* monoclinic Zn$_{2}$CdMgSe$_{4}$ (Cm, monoclinic), (010) face, d$_{slab}$ = 6.2 Å: PBEsol ionization potential 5.72 eV
* In$_{2}$Si$_{2}$Te$_{5}$S, nanosheet: r2SCAN (remark: doubtful) ionization potential 5.61 eV
* rhombohedral BaSiF$_{6}$ (barium fluosilicate) (R$\bar{3}$m, rhombohedral), (11$\bar{2}$0) face, d$_{slab}$ = 10.8 Å: HSE06 ionization potential 10.31 eV
* monoclinic HgCd$_{3}$MgTe$_{5}$ (Cm, monoclinic), (010) face, d$_{slab}$ = 6.9 Å: HSE06 ionization potential 5.75 eV
* KLi2LuSb2 (P-3m1), (11-20) surface, 9.2 Å film: r2SCAN ionization potential 3.52 eV
* orthorhombic Mn$_{2}$CrSrF$_{8}$ (Cmmm, orthorhombic), (010) face, d$_{slab}$ = 11.1 Å: r2SCAN+rVV10 (remark: not the ground state) ionization potential 4.17 eV
* SnTi$_{2}$ZrSe$_{8}$, nanosheet: LAK ionization potential 5.91 eV
* ZrS$_{2}$Br$_{2}$, Cl-for-Br substitution (ClBr) in a sheet, x_Cl = 6.25%: HSE06 (remark: doubtful: the result may have an error that comes from the set-up or the analysis) ionization potential 6.83 eV
* AgCdInSe3 (Cm), (010) surface, 10.7 Å film: HSE12s ionization potential 6.18 eV
* hexagonal PtS$_{2}$ (platinum disulphide) (P6$_{3}$mc, hexagonal), nanosheet, 1L nanosheet: TASK ionization potential 6.65 eV
* orthorhombic Al$_{4}$GaAsSb$_{4}$ (Imm2, orthorhombic), (100) face, d$_{slab}$ = 8.6 Å: vdW-DF3-opt2 ionization potential 5.09 eV
* hexagonal PbSe (lead monoselenide) (P6$_{3}$/mmc, hexagonal), (11$\bar{2}$0) face, d$_{slab}$ = 4.2 Å: BLYP ionization potential 4.60 eV
* tetragonal GaIn$_{4}$As$_{5}$ (I$\bar{4}$, tetragonal), (100) face, d$_{slab}$ = 9.5 Å: r2SCAN ionization potential 4.78 eV
* orthorhombic Cd$_{3}$Mg$_{2}$S$_{5}$ (Imm2, orthorhombic), (100) face, d$_{slab}$ = 8.1 Å: LDA ionization potential 6.39 eV
* CdCsAs, (100)-oriented slab, ≈9-Å-thick layer with the outermost As substituted by Bi, indices in the ordered crystal's lattice basis: HSE06 ionization potential 2.96 eV
* orthorhombic BiCuSF$_{2}$ (Cmcm, orthorhombic), (100) face, d$_{slab}$ = 7.7 Å: PBEsol ionization potential 5.65 eV
* monoclinic BeLiN (P2$_{1}$/c, monoclinic), (001) face, d$_{slab}$ = 7.1 Å: PBEsol ionization potential 4.97 eV
* BaHOBr (Pnma), (010) surface, 10.8 Å film: LDA ionization potential 5.91 eV
* monoclinic Bi$_{3}$ScO$_{6}$ (P2$_{1}$/c, monoclinic), (010) face, d$_{slab}$ = 9.2 Å: HSE06 ionization potential 6.00 eV
* potassium hexafluorouranate(IV) (P-62m), (10-10) facet, 22.7 Å thick: HSE06 ionization potential 5.02 eV
* SiAs$_{2}$ (silicon diarsenide), nanosheet: HSE06 ionization potential 5.78 eV
* monoclinic SnCdO$_{2}$ (P2$_{1}$/m, monoclinic), (001) face, d$_{slab}$ = 15.3 Å: HSE06 ionization potential 5.53 eV
* LaNiSb (P63/mmc), (11-20) surface, 4.4 Å film: r2SCAN ionization potential 3.82 eV
* rhombohedral CoAuO$_{2}$ (R$\bar{3}$m, rhombohedral), (11$\bar{2}$0) face, d$_{slab}$ = 10.0 Å: HSE06 ionization potential 4.81 eV